NbNaN2 in R-3m
functional: GGA-PBEsol
m_e*: 0.60 m_0

CdTl2Se2O6 in R-3m, cell parameters taken from K2CdSe2O6
functional: GGA-PBE
remark: doubtful
m_e*: 0.79 m_0

RuO4 in C2/c, at 8 GPa
functional: vdW-DF-C09
m_e*: 1.53 m_0

GaAl6SbAs6 in Cm
functional: AM05
remark: doubtful
m_e*: 0.33 m_0

SnSi2O6 in C2
functional: AM05
m_e*: 0.60 m_0

AlGaSc2O6 in R3, (0001) in-plane biaxial strain of -3%
functional: GGA-PBEsol
remark: doubtful
m_e*: 2.26 m_0

α-quartz silica, -1.5% biaxial strain parallel to (0001), zero out-of-plane strain
functional: GGA-PBE
m_e*: 0.49 m_0
experiment: SiO2 (amorphous): electron mass 0.5 m_e (film, tunnelling effective mass, thermally grown thin oxide, Fowler-Nordheim tunnelling)

Sc2Ge2S5 in P-3m1
functional: PBE+D2
m_e*: 0.37 m_0